Calculated properties

According to r2SCAN0, LiAlCl4 in P21/c has a span of the voltage stability range referenced to Li of 2.65 V.